compound & symmetry & functional & remark & result \\
\hline
Ga3AlSbAs3 & Amm2 & DFT-PBEsol & doubtful: the gap is so narrow that the bands may be inverted & hole mass (harmonic mean over directions) 0.066 m_e \\
Cu3Al3SeS5 & P31m & DFT-HSE06 & - & hole mass (harmonic mean over directions) 0.523 m_e; energy of mixing from CuAlSe2 and CuAlS2 in the P3m1 structure 13.99 meV/atom \\
LiRbNa2Se2 & P4mm, no. 99 & DFT-r2SCAN & - & hole mass (harmonic mean over directions) 0.833 m_e \\
LaAgCdAs2 & P3m1 & DFT-PBEsol & - & hole mass (harmonic mean over directions) 0.148 m_e; shear modulus (Hill average) 28.13 GPa; Young's modulus (Hill average) 74.86 GPa; elastic constant C11 134.3 GPa; elastic constant C12 47.12 GPa \\